crystal; functional; remark; substitutional H energy relative to the most stable H site there [eV]; E(H_i) − E(most stable H state there) [eV]
H diffusion along the Σ13 (31-40)[0001] symmetric tilt grain boundary in hcp Ru; r²SCAN; this method missed its lab check; 1.07; 0.00